- Si2O3Br2 (C2, monoclinic): rev-vdW-DF2 exfoliation energy 7.1 meV/Å²
- IrSeBr (C2/m, monoclinic): r2SCAN+D4 exfoliation energy 16.7 meV/Å²
- RhI2Br (C2/m, monoclinic): r2SCAN+rVV10 exfoliation energy 14.7 meV/Å², depth of a free layer's highest filled level below the vacuum's 5.97 eV, net moment of a free layer 0 μB per nm², theoretical excess of a free layer's least direct gap over its band gap 0.04 eV, theoretical excess of a free layer's band gap over the crystal's 0.46 eV
- CuC6N2H8Cl (C2/c, monoclinic): r2SCAN+rVV10 exfoliation energy 15.8 meV/Å², depth of a free layer's highest filled level below the vacuum's 3.86 eV, net moment of a free layer 0 μB per nm², theoretical excess of a free layer's least direct gap over its band gap 0.00 eV, theoretical excess of a free layer's band gap over the crystal's 0.01 eV
- nickel(II) perrhenate (C2/m, monoclinic): r2SCAN+U+rVV10 exfoliation energy 27.2 meV/Å²
- alpha-zirconium chloronitride (Pmmn, orthorhombic): rev-vdW-DF2 exfoliation energy 12.3 meV/Å², depth of a free layer's highest filled level below the vacuum's 6.68 eV, net moment of a free layer 0 μB per nm², theoretical excess of a free layer's least direct gap over its band gap 0.00 eV, theoretical excess of a free layer's band gap over the crystal's 0.02 eV
- HSi2O3Cl (Cm, monoclinic): optB86b-vdW exfoliation energy 13.2 meV/Å²
- TlAuO (Cmmm, orthorhombic): rev-vdW-DF2 exfoliation energy 14.6 meV/Å²